Simulation summary

Task: estimate the PET-OMAD-S (machine-learned potential) result for scandium(III) sulfide (space group Immm).
Answer: bulk modulus B$_{0}$ 39 GPa

Experiment gives CuGaTe2 (I-42d) a formation enthalpy of -168.2 kJ/mol.
Q: What does GGA-PBEsol give for chalcopyrite CuGaTe2 (space group I-42d)?
A: The E$_{f}$ is -0.24 eV/atom.

Task: estimate the TM result for TiCrRu5Ir (space group Amm2) (at 16 gigapascals).
Answer: average volume per atom 13.0 Å3/atom

Task: estimate the optB88-vdW result for Ca$_{3}$STe$_{2}$ (space group P$\bar{3}$m1).
Answer: average volume per atom 29.1 Å3/atom

Task: estimate the LDA result for Co$_{2}$SiGe$_{2}$ (space group P$\bar{3}$m1).
Answer: average volume per atom 12.5 Å3/atom

Task: estimate the HSE result for AlB$_{4}$N$_{5}$ (space group I$\bar{4}$m2).
Answer: calculated band-gap energy 4.65 eV

Task: estimate the r²SCAN result for Sr$_{4}$Sc$_{4}$In$_{3}$Ga (space group I4mm) (uniaxially strained by -1% along [110]).
Answer: average volume per atom 31.3 Å3/atom

In the lab, CdSe (F-43m) shows a band gap of 1.7 eV (sphalerite, 300 K, direct).
Q: What does PBE0 give for zinc-blende CdSe (space group F-43m)?
A: The calculated minimum vertical band gap is 2.140 eV.

Q: What does GGA-PBEsol give for CaCdSe$_{2}$ (space group P4/mmm)?
A: The single-crystal elastic constant C13 is 31.27 GPa, the single-crystal elastic constant C33 is 117.0 GPa, the single-crystal elastic constant C44 is 22.16 GPa, the polycrystalline Poisson's ratio ν (Hill average) is 0.283, the longitudinal wave speed c$_{L}$ in a polycrystal is 4.313 km s⁻¹ and the transverse wave speed c$_{T}$ in a polycrystalline solid is 2.373 km s⁻¹.

Task: estimate the GGA-PBEsol result for HgPb$_{2}$Cl$_{4}$ (space group C2/m).
Answer: lowest optical-branch frequency at the BZ center (negative for an imaginary mode) 13.77 cm^-1, ⟨ε$_{∞}$⟩ 4.361 and zero-frequency electronic refractive index (directional average) 2.088

Task: estimate the PET-MAD-S 1.6 (machine-learned potential) result for RaAgSF (space group P4/nmm).
Answer: bulk modulus B$_{0}$ 49 GPa

Task: estimate the optB88-vdW result for Ti$_{8}$Fe$_{2}$ZnCd (space group I4/mmm) (uniaxial ε_[001] = +1.5%, ε$_{⊥}$ = 0).
Answer: near-Fermi-level density of states (DOS, window half-width ≈ 0.4 eV) 0.826 states/eV per atom